Calculated properties

We ran PBE+D3(BJ) on a neutral S vacancy (next to 2 Cd and 2 Zn) in Cd2Zn2S3Se in Pmm2 (32-atom cell, from the pure elements) (remark: doubtful: it includes the strain energy of another functional's geometry) and found that its energy of formation is 2.60 eV. We ran PBEsol on the (11-20) surface plane of La2IrAgSb2 in #160 (9.5 Å film) and found that its theoretical direct gap E_g,dir is 0.275 eV. When the (101) surface plane of tetragonal germania (4.8 Å film) is calculated with r2SCAN, the ionization potential (IP) is 8.58 eV. We ran r2SCAN on a neutral B interstitial in pyrite-type SiP2 in Pa-3 (24-atom cell) and found that its DOS near E_F (about ±0.4 eV) is 0.089 states/eV per atom.